Simulation summary

crystal & symmetry & case & method & result \\
\hline
TaW$_4$MoN$_6$ & P$\bar{6}$m2 & under biaxial strain of +1.5% in the (11$\bar{2}$0) plane & r2SCAN meta-GGA & perpendicular strain ε$_⊥$ along the (11$\bar{2}$0) normal -0.963 % \\
Ga$_2$Sb$_2$NP$_3$ & P3m1 & with the lattice vectors of Ga$_2$Al$_2$NP$_3$ & HSE06 hybrid DFT & density of states N(E) averaged over approximately E$_F$ ± 0.2 eV 0.216 states/eV per atom \\